crystal & symmetry & system & method & work function [eV] \\
\hline
Li5Cu2Si2 (0001) & No. 164 & - & DFT (r2SCAN) & 2.62 \\
Sc3GaC & Pm-3m & (310) surface & DFT (r2SCAN) & 3.12 \\